Computed values

Formula; Symmetry; Case; Theory; Remark; Result; experiment
ordered Zr₀.₅Ti₀.₅S₂; #164; neutral zirconium-on-titanium antisite defect, pure-element reservoirs, 24-atom supercell; SCAN; doubtful: it includes the strain energy of another functional's geometry; formation energy -0.76 eV; -
Li₃InGa; -; film with its surfaces parallel to the (112̄0) planes, thickness ~9 Å, Cd replacing the outermost In atoms; RPBE; -; computed bandgap 0.00 eV; -
NiAg (101̄0) surface; #166; t_film = 6.2 Å; PBEsol; -; "mean nearest-neighbour distance 2.493 angstrom; z_max − z_min of the slab's atomic positions 5.144 angstrom; separation of the closest pair of atoms 2.359 angstrom"; -
ordered Ta₀.₅Nb₀.₅N; #187; -; r2SCAN+SOC; doubtful: it includes the strain energy of another functional's geometry; formation energy per atom -1.27 eV atom⁻¹; -
ordered Al₀.₅Ga₀.₅Cl₃; #5; -; PBE0@PBE; -; computed smallest direct gap 5.995 eV; -
rutile MgF2; P42/mnm; -; PW91; doubtful: it includes the strain energy of another functional's geometry; formation energy per atom -3.56 eV atom⁻¹; formation enthalpy = -263.5 kcal/mol (single crystal, 298 K)
LiBr; #194; neutral lithium interstitial, 48-site supercell; r²SCAN; doubtful; "net magnetic moment of the simulation cell (spin only) 0.064 Bohr magnetons; maximum spin magnetic moment on a single atom 0.002 Bohr magnetons"; -
ordered Sc₀.₇₅In₀.₂₅N; #166; -; PBEsol; -; "lattice constant a 3.207 angstrom; c 31.10 angstrom"; -